DFT results

With LDA, we obtain for a neutral Ta-site vacancy (VTa) in CNbTa (space group P2/m) (24-atom simulation cell, with respect to the elemental phases) a formation energy E_f of 5.33 eV. With PET-MAD-S 1.6 (machine-learned potential), we obtain for a neutral Sc-site vacancy (VSc) in Cu4ScY3 (space group Im-3m) (32-atom simulation cell, with respect to the elemental phases) a formation energy E_f of 1.91 eV. With PBE, we obtain for the (0001) surface of α-quartz GeO2 (space group P3221) (11.4 Å film) an ionization potential of 8.32 eV. Calculations on a neutral Sn-site vacancy (VSn) (site 1 of 3) in ordered Sn0.5Ge0.5 (space group P3m1) (cell size N_atoms = 24) with PBEsol yield an average nearest-neighbor outward relaxation at the defect site of -0.260 angstrom and a max. displacement of host atoms of 0.540 angstrom. With PBE, we obtain for As substituting for P in zinc-blende AlP (space group F-43m) (1 in 16) a unit cell dimension a of 5.519 angstrom, a mean distance between the dopant and its 4 nearest neighbours of 2.455 angstrom and a relative change in mean atomic volume of 0.743 %. Calculations on Ga2ScAlP4 (space group I212121) with PBE (remark: doubtful: it includes the strain energy of another functional's geometry) yield a ΔHf of -0.57 eV atom⁻¹. With PBE, we obtain for the (100) surface of HfO2 (space group P42/nmc) (5.4 Å film) an ionization potential of 4.81 eV. Calculations on Al3AsGa2P4 (space group R3m) with PET-OMAD-S (machine-learned potential) yield a volume of 20.8 Å^3/atom.